{"compound": "thermal-mode ALD Ru on Ru(0001) (precursor: Ru(CH2CHCHCH2)(CO)3, co-reactant: HCOOH)", "system": "doses: 10 Pa for 2 s then 100 Pa for 10 s, with 5 s purges", "method": "a mean-field microkinetic model on optB88-vdW//rev-vdW-DF2 (worse than guessing on published processes)", "remark": "this model missed its lab check; the precursor already loosens a ligand as it lands; the model has no sink for the precursor's carbon, so any that stays limits growth; no sign that the precursor is stable", "highest temperature of the ALD window (scanned from 50 to 400 °C) [°C]": 400}
{"compound": "thermal ALD of Ir on Ir(111) from Ir(acac)(CO)2, then O3", "system": "doses: 10 Pa for 2 s then 100 Pa for 10 s, with 5 s purges, acac: acetylacetonate", "method": "a mean-field microkinetic model on optB88-vdW//rev-vdW-DF2 (worse than guessing on published processes)", "remark": "this model missed its lab check; the model has no sink for the precursor's carbon, so any that stays limits growth; no sign that the precursor is stable; saturation is unsure, as dense layers rebuild the surface; near this end, the outcome rests on a by-product's vapour pressure, which is very unsure", "highest temperature of the ALD window (scanned from 50 to 400 °C) [°C]": 325}
{"compound": "thermal ALD of Rh on Rh(211) from RhCp(CO)2, then N2H4", "system": "doses: 10 Pa for 2 s then 100 Pa for 10 s, with 5 s purges", "method": "a mean-field microkinetic model on rev-vdW-DF2 (worse than guessing on published processes)", "remark": "this model missed its lab check; every site acts as a step edge in the model; the precursor already loosens a ligand as it lands; the model has no sink for the precursor's carbon, so any that stays limits growth; no sign that the precursor is stable; rests on which adsorbates are assumed to crowd each other; the precursor may go on decomposing, so the real window may end far lower; the film may be impure", "highest temperature of the ALD window (scanned from 50 to 400 °C) [°C]": 400}
{"compound": "thermal ALD of Mo on Mo(110) from Mo(CH2CHCH2)Cp(CO)2, then O2", "system": "doses: 10 Pa for 2 s then 100 Pa for 10 s, with 5 s purges", "method": "a mean-field microkinetic model on optB88-vdW//rev-vdW-DF2 (worse than guessing on published processes)", "remark": "this model missed its lab check; the precursor already loosens a ligand as it lands; the model has no sink for the precursor's carbon, so any that stays limits growth; no sign that the precursor is stable; saturation is unsure, as dense layers rebuild the surface", "highest temperature of the ALD window (scanned from 50 to 400 °C) [°C]": 400}